First-principles data

r²SCAN run on Ca2Cu3Ga4 (Fmmm) finished: Vzz(Ca) = -1.65 ×10²¹ V/m², (Vxx − Vyy)/Vzz at the Ca site = 0.27, size of the Ca NMR quadrupolar coupling CQ = 1.63 MHz, position of the highest-frequency peak in the calcium NQR spectrum = 0.346 MHz, Vzz(Ga) = -5.81 ×10²¹ V/m², (Vxx − Vyy)/Vzz at the Ga site = 0.03
r²SCAN run on LaPd2As2 (I4/mmm) finished: mean La Bader volume = 21.7 Å3, mean Pd Bader volume = 18.4 Å3, mean As Bader volume = 19.7 Å3
r²SCAN run on orthorhombic TaPd₃Au₂ (Cmmm) finished: ε′(633 nm) = 6.2, imaginary permittivity ε″ at 633 nm = 29
r2SCAN+rVV10 shifted to the HSE06 gap run on Rb3TlI4 (I4/mmm) finished: threshold energy for direct absorption of 1 per micrometer = 3.83 eV, theoretical offset of the absorption onset above the band gap = 0.02 eV, threshold energy for direct absorption of 10 per micrometer = 4.05 eV, α_direct at λ = 589 nm = 0.00 per μm, theoretical maximum power conversion efficiency of a 0.5 μm thick solar cell from direct absorption = 0.2 %